Simulation summary

Compound; Symmetry; System; Functional; Remark; Result
ScZrBi; I4/mmm; neutral Sc vacancy, 30-atom cell, from the pure elements; HSE06 hybrid DFT; doubtful: it includes the strain energy of another functional's geometry; energy of formation 1.7 eV
Pt5AlSn; P4/mmm; neutral Pt-on-Sn antisite, 28-atom cell; r2SCAN meta-GGA; -; average DOS within approximately ±0.4 eV of the Fermi level 0.611 states/eV per atom
AlCu₅; -; (10-10) film, ~8 Å slab cut parallel to the {11-20} planes of the hexagonal parent structure; HSE06 hybrid DFT; -; calculated band gap 0.0 eV
Fe₃Ni₂Pt; -; (110) film, thickness ≈ 7 Å, indices referred to the ordered cell, W substituted for the outermost Fe; DFT (PBEsol); -; "average DOS within approximately ±0.2 eV of the Fermi level 0.875 states/eV per atom; near-E_F spin polarization -33.71 %; maximum atom-resolved spin moment 2.010 Bohr magnetons"
Cu₂GaY₂; C2/m; Ga_Y× defect, 35-atom supercell; r2SCAN meta-GGA; -; average DOS within approximately ±0.4 eV of the Fermi level 0.630 states/eV per atom
Y2BiSbO8; Cmmm; neutral Bi-on-Y antisite, 24-atom cell; HLE17; doubtful: the run may have ended in a false, metastable or unconverged electronic or spin state; calculated maximum gap around the Fermi energy 0.356 eV
anti-ReO3 Cu₃N; -; Sb_Cu defect, sublattice concentration 1/24; HSE06 hybrid DFT; doubtful; energy of substitution 2.9 eV
Ga₃N₂Y₇; P2/m; -; SG4; -; average DOS within approximately ±0.4 eV of the Fermi level 0.455 states/eV per atom